Formula; Space group; Case; Method; Remark; Result
WSeTe; -; atomically thin sheet, +1.5% uniaxial strain along a shortest lattice vector; Stillinger-Weber (force field); -; lowest optical-branch frequency at the BZ center (negative for an imaginary mode) 130.5 1/cm
Cs₂NaCoF₆; #225; -1.5% uniaxial strain along [111], other dimensions held; GGA-PBE; doubtful: the average over energy may be far from the value at the Fermi level itself, and can even change the other way; electronic density of states near the Fermi level (within about 0.2 eV) 0.756 states/eV per atom
rutile NiF2; P42/mnm; -1.2% biaxial strain in the (001) plane; GGA-PBEsol; -; ε_⊥ (normal to the (001) plane) 1.136 %
Fe3Co5; Pmm2; -; GGA-PBE; -; ΔE_f 0.0 eV atom⁻¹
LiAuSn2; P-3m1; -0.5% uniaxial strain along [0001]; TPSS; -; mean atomic volume 23 Å3/atom
GaAl₃B₂P₆; #8; -4.5% biaxial strain in the (100) plane; PET-MAD-S 1.6 (machine-learned potential); -; mean atomic volume 16 Å3/atom
MoWN2; P-3m1; -2.4% uniaxial strain along [0001]; GGA-PBE; -; average transverse strain 0.728 %
ScAl3B2N6; P3m1; -; GW (G0W0 from PBE); -; calculated min. direct gap 4.611 eV